DFT (r2SCAN) run on monoclinic Cr2HfS4 (No. 12), at 600 kelvin (remark: metallic, and in good metals electrons carry most of the heat; the lattice part leaves out scattering by electrons, so may be too high) finished: lattice thermal conductivity within one 100 nm grain (a) = 1.1 W/(m K), lattice thermal conductivity within one 100 nm grain (b) = 1.6 W/(m K), lattice thermal conductivity within one 100 nm grain (c) = 0.97 W/(m K)